DFT results

compound  system  method  remark  magnetic moment (q = -4) [Bohr magnetons]
monoclinic HfO$_{2}$  Hf vacancy defect  HSE  v_Hf(-4) may not be converged  0